{"formula": "C-doped InAlP2 (P4̅m2), 3.12% C_P, 6.8×10²⁰ cm⁻³", "case": "long-range-ordered alloy, regularly spaced neutral dopants, constrained to the pristine r2SCAN cell, no SO coupling", "xc": "DFT (r2SCAN)", "remark": "not checked against measurements", "energy of the conduction-band valley on the Γ→Z line at 0.21 of its length relative to the CB minimum, undoped host [eV]": 0.134, "shift on doping of the conduction valley located 0.21 of the way from Γ to Z relative to the conduction band minimum [eV]": -0.032, "Ec(R) − E_CBM in the undoped host [eV]": 0.267, "shift on doping of the R conduction valley relative to the conduction band minimum [eV]": -0.042}